First-principles data

According to DFT (r2SCAN), In4Hf3PbTe4 in Pm (remark: doubtful: it includes the strain energy of another functional's geometry) has a ΔHf of -0.04 eV per atom.
At the DFT (LDA) level, BaMoCl6 in R-3 shows a magnetic moment of 0.25 μ_B/atom.